First-principles data

Calculations on Cd₂MnNpO₆ (R-3) with r²SCAN+U shifted to the HSE06 gap yield a RI at 589 nm (polarization ⊥ c) of 3.13 and a refractive index for 589 nm light polarised parallel to the c-axis of 3.86.
Calculations on Ag₅ScF₈ (C2) with r²SCAN with spin–orbit coupling yield a spin splitting of the valence band of 21 meV, a linear-in-k valence-band spin-splitting parameter of 0.10 eV Å and a conduction-band spin splitting Δc of 0.00 meV.
With r²SCAN+U, we obtain for Rb₂Pu₃O₈(TeO₃)₂ (P-1) an E_form of -2.24 eV atom⁻¹.
Calculations on YPd₆O₈ (Fm-3m) with r²SCAN yield a minimum palladium–oxygen bond distance d_min of 2.00 angstrom and a minimum yttrium–oxygen bond distance d_min of 2.34 angstrom.
With r²SCAN+rVV10, we obtain for Au₄Sn₂Bi₃ (C2/m) a (ρλ)_max (worst transport axis) of 11.6 ×10⁻¹⁶ Ω m².
With r²SCAN, we obtain for YNi₄Sn (Cmmm) a volume per atom of 15.0 Å³ per atom.
With r²SCAN, we obtain for SrCrN₃ (Cmcm) a CIE L* of 73, a color coordinate a* of -4, a CIE b* of 4 and a C* of 6.
Calculations on UOSe (uranium oxyselenide) (P4/nmm) with r²SCAN yield a ρ of 10.2 g/cm³. As measured, it has a density of 10.4 g/cm³ (tetragonal).